{"formula": "isolated neutral Li–Ar atom pair", "case": "lowest-lying state found, measured from the free-atom dissociation limit", "xc": "scalar-relativistic MP2", "remark": "not checked against measurements", "interaction energy (2 Å apart) [eV]": 0.548, "interaction energy (2.2 Å apart) [eV]": 0.319, "interaction energy (2.4 Å apart) [eV]": 0.218, "interaction energy (2.6 Å apart) [eV]": 0.163, "interaction energy (2.8 Å apart) [eV]": 0.126, "interaction energy (3 Å apart) [eV]": 0.095}